Computed values

| Formula | Space group | System | Theory | Remark | Result |
|---|---|---|---|---|---|
| bixbyite In2O3 | Ia-3 | As at the In position (As_{In}), S6-symmetric In site, charge +2, no free-carrier scattering | r2SCAN + T-matrix and Boltzmann transport | this method missed its lab check on dopants that give free carriers; the defect's scattering is probably a little low | lattice thermal conductivity at 300 K (1e17 defects/cm³) 13.4 W/(m K); lattice thermal conductivity at 300 K (1e18 defects/cm³) 13.4 W/(m K); lattice thermal conductivity at 300 K (1e19 defects/cm³) 13.3 W/(m K); lattice thermal conductivity at 300 K (1e20 defects/cm³) 12.4 W/(m K); lattice thermal conductivity at 300 K (1e21 defects/cm³) 8.93 W/(m K) |
| CdPPt5 | P4/mmm | r2SCAN structure | HSE06 + Boltzmann transport with a constant mean free path | not checked against measurements | transverse orbital magnetoresistance Δρ/ρ (averaged over three axes, with field times mean free path at 100 T nm) 1.6 %; transverse orbital magnetoresistance Δρ/ρ (averaged over three axes, with field times mean free path at 1000 T nm) 34 %; longitudinal orbital magnetoresistance Δρ/ρ (averaged over three axes, with field times mean free path at 100 T nm) 0.58 %; longitudinal orbital magnetoresistance Δρ/ρ (averaged over three axes, with field times mean free path at 1000 T nm) 13 % |
| α-quartz SiO2 | P3221 | interstitial Pt, net spin 1 μB at charge +1 and 0 μB at charge 0 | HISS | such values missed their lab check | emission width at 0 K (electron capture at charge +1) 0.53 eV; emission width at 0 K (hole capture at charge 0) 0.55 eV |
| hydroxylated (-111) face of monoclinic-phase HfO2 bearing 2.3 terminal and 2.3 bridging OH groups per square nanometer | - | Hf atom (in Cl3Hf; bonded to 3 Cl, and to 3 O of the surface) of reacted HfCl4 (split into Cl3Hf (on Hf and O) and Cl (on Hf)), coverage 0.76 per nm² | r2SCAN ΔSCF on r2SCAN+rVV10 geometries | its lab check passed, but had no case like this; other products may be lower; less sure for a transition metal in a compound | core-level Hf 4f7/2 binding-energy shift (relative to the substrate's own line) 0.59 eV; initial-state part of the Hf 4f7/2 shift (relative to the substrate's own line) 0.53 eV; final-state (screening) part of the Hf 4f7/2 shift (relative to the substrate's own line) 0.06 eV |